conversion of NH2OH and SiF2(OH)(CH2SiH3) to SiH3(CH3) and SiF2(OH)(ONH2) in an aqueous medium, 1 M undissociated species in pure water, implicit solvent only by r²SCAN-D4/SMD//B3LYP-D4 (remark: checked against only a few measurements) => Gibbs free energy of reaction at 25 °C -75.4 kJ mol⁻¹
aqueous reaction HF + H16GeOSi9 (SMILES [OH][Ge]12[SiH2][SiH]3[SiH2][SiH]([SiH2][SiH]([SiH2]3)[SiH2]1)[SiH2]2) → H17FGeOSi9 (SMILES [OH][Ge]1([F])[SiH2][SiH]2[SiH2][SiH]([SiH3])[SiH2][SiH]([SiH2]2)[SiH2]1), 1 M undissociated species in pure water, implicit solvent only by r²SCAN-D4/SMD//B3LYP-D4 (remark: checked against only a few measurements; the continuum hydrates HF too weakly) => Gibbs free energy of reaction at 25 °C -16.4 kJ mol⁻¹
step SiF3(Si(GeH3)3) + H2O → SiF3(OH) + SiH(GeH3)3 in aqueous medium, 1 M undissociated species in pure water, implicit solvent only by PBE0-D3(BJ)/SMD//B3LYP-D4 (remark: checked against only a few measurements) => Gibbs free energy of reaction at 25 °C -85.0 kJ mol⁻¹